Computed values

compound, symmetry, system, functional, remark, result
beta-trisilicon tetranitride, -, "zinc-on-silicon substitution, total spin moment of 2 μB in the 0 charge state and 1 μB in the -1 charge state", HISS, such values missed their lab check, emission bandwidth at 0 K for electron capture by a center of charge 0 0.64 eV
m-hafnium(IV) oxide, -, "hafnium self-interstitial, total spin moment of 1 μB in the +3 charge state and 0 μB in the +2 charge state", DD-r2SCAN, the host also self-traps holes; such values missed their lab check, photoluminescence linewidth at 0 K for recombination of a valence-band hole with the defect in charge state +2 0.45 eV
4H-carborundum, -, "magnesium-on-silicon substitution, at the k site of Si, total magnetic moment 2 μ_B for q = 0 and 1 μ_B for q = -1", DFT (r2SCAN), such values missed their lab check, emission bandwidth at 0 K for electron capture by a center of charge 0 0.28 eV
diamond cubic Si, Fd-3m, "interstitial Cu, net spin 0 μB at charge +1 and 1 μB at charge 0", DD-r2SCAN, such values missed their lab check, emission bandwidth at 0 K for electron capture by a center of charge +1 0.04 eV; photoluminescence linewidth at 0 K for recombination of a valence-band hole with the defect in charge state 0 0.04 eV
wurtzite gallium mononitride, P6_3mc, "germanium-on-nitrogen substitution, total spin moment of 1 μB in the 0 charge state and 0 μB in the -1 charge state", hybrid DFT (HSE06), such values missed their lab check, emission bandwidth at 0 K for electron capture by a center of charge 0 0.40 eV; photoluminescence linewidth at 0 K for recombination of a valence-band hole with the defect in charge state -1 0.38 eV